Computed values

Formula, Symmetry, Case, Method, Remark, Result
SnBaF6, R-3m, -, HSE06+BSE, -, ground-state direct-exciton binding energy 2.122 eV; energy of the lowest optically active exciton 6.104 eV; index of refraction at 589 nm (excitons included) 1.587
AlInBeSe4, I-4, -, mBEEF, -, volume 25 Å³ per atom
Hf4O2AsTe, P-6m2, -, optB88-vdW, -, formation enthalpy -1.5 eV/atom
TiNi2Si2, I4/mmm, -, hybrid DFT (HSE06), -, electronic density of states near the Fermi level (within about 0.2 eV) 0.513 states/eV per atom; polycrystalline shear modulus in the Voigt-Reuss-Hill approximation 62.30 GPa; VRH-averaged elastic modulus E 167.8 GPa; c11 211.3 GPa; c12 157.4 GPa; c13 156.0 GPa
CdHgMn2Te4, P3m1, on the lattice of CdHgZn2Te4, AM05, -, net magnetic moment μ 1.2 μB/atom
AlRhTiMg, F-43m, -, PET-OMat-S+D3(BJ) (machine-learned potential), -, bulk modulus B0 139 GPa
Ga2BaO4, I4_1/a, -, HISS+SOC, -, c13 110.9 GPa; c33 279.5 GPa; c44 18.33 GPa; νH 0.395; longitudinal wave speed cL in a polycrystal 5.100 km/s; transverse sound velocity vt of the polycrystalline aggregate 2.124 km/s
NbTi2Si2, P4/mbm, under uniaxial strain of -1.5% in the [110] direction, PET-OMat-S (machine-learned potential), without LO-TO splitting, highest optical phonon frequency at Γ 473 cm-1